Computed values

Compound	Symmetry	Case	measured	Method	Result
Pr3Re2O9	P-1	-	-	HSE06	heat of formation -2.6 eV per atom
Li2CaO2	P-3m1	-	-	an estimate of Eu²⁺'s light (r2SCAN+U ΔSCF and a learned potential's force constants)	estimated Eu²⁺ Stokes shift 0.25 eV; estimated spectral width of the luminescence band of divalent europium at room temperature 217 meV
PrAsO3	P21/m	-	-	r2SCAN	crystal density 6.34 g/cc; decomposition energy (negative if stable) -38 meV per atom
Zn2GeSiN4	P21	-	-	HSE06	theoretical smallest direct band-gap energy E_g,dir 4.18 eV; theoretical E_g (with SOC) 4.18 eV; crystal density 5.52 g/cc; decomposition energy (negative if stable) 6 meV per atom
Mg11Cd4ZnTe16	I-42m	-	-	HSEsol	net spin moment 0.0 Bohr magnetons per atom
β-ZnMoO4	-	-	band gap = 3.22 eV (wolframite)	HSE06	theoretical smallest direct band-gap energy E_g,dir 3.57 eV
face-centered cubic Li	-	-	Li (bcc, Im-3m): bulk modulus = 11.8 GPa	r2SCAN	B_0 13 GPa
ThOsB4	Cmmm	no spin	-	r2SCAN+rVV10	heat of formation -0.6 eV per atom
NaLiAu2Ge2	Imm2	-	-	r2SCAN, harmonic	lowest zone-centre optical mode frequency calculated with r2SCAN (negative if imaginary) 51 cm⁻¹; highest zone-centre mode frequency from r²SCAN, neglecting LO–TO splitting 226 cm⁻¹; lowest r2SCAN vibrational frequency among modes that double the unit cell (negative for an imaginary mode) 36 cm⁻¹; phonon ω_min (r2SCAN, negative if imaginary, else 0) 0 cm⁻¹; highest lattice vibrational frequency from the r2SCAN meta-GGA 234 cm⁻¹; average phonon frequency ⟨ω⟩ calculated with r2SCAN 138 cm⁻¹
HfZr4C4	I4/m	-	-	r2SCAN	heat of formation -0.9 eV per atom
SrGa2	P6/mmm	(10-11)-oriented surface	-	r2SCAN	NH3 adsorption energy ΔE_ads in the molecular state from r2SCAN -0.71 eV
24R-SiC	-	Zn-for-Si substitution (Zn_Si)	-	the study of a defect in HSE06 (with r2SCAN's lattice and size correction)	donor level below the CBM (HSE06) 2.50 eV; defect acceptor ionization energy E_A − E_V calculated with HSE06 0.78 eV; distance of the deepest charge transition level from the closer band edge, calculated with HSE06 1.26 eV